[HSE06 on r2SCAN geometries] amorphous form of InGaZnO4, Ga atom (bonded to 4 O; 3.05 Å from the defect) at an O vacancy (charge 0; the missing O was bonded to 1 In, 1 Ga and 1 Zn; nearest metals Zn at 1.7 Å, Ga at 1.7 Å, In at 2.5 Å, Ga at 2.6 Å and In at 2.9 Å) (remark: such values missed their lab check; a learned potential made the glass; includes a lasting rearrangement of the glass): quadrupole coupling C_Q of ⁷¹Ga = 24.9 MHz
[LAK on r2SCAN geometries] amorphous form of Ga2O3, Ga atom (bonded to 4 O; 3.40 Å from the defect) at interstitial H (charge -1; as a hydroxyl; nearest metals Ga at 2.4 Å, Ga at 2.5 Å, Ga at 2.5 Å, Ga at 2.6 Å and Ga at 2.9 Å) (remark: such values missed their lab check; a learned potential made the glass; metals trap two of the electrons, and in HSE06 such forms are almost never as stable as charge +1): quadrupole coupling C_Q of ⁷¹Ga = -19.5 MHz